DFT results

orthorhombic BaAu2P4 (Fddd, no. 70), Sb_P defect, substituted fraction x = 1/16 | vdW-DF2 (remark: doubtful: it includes the strain energy of another functional's geometry) | substitution energy 0.54 eV
tetragonal TiPdNiAu(100) surface (I-4m2, no. 119), 7.7 Å thick | DFT-PBEsol | work function Φ 4.57 eV
monoclinic MgPb6S7(001) surface (C2/m, no. 12), 9.1 Å thick | HSEsol | E_vac − E_CBM 3.17 eV
CoNi2AuN (P2/m), O substituting for N, 1 in 6 | DFT-r2SCAN | substitution energy -1.10 eV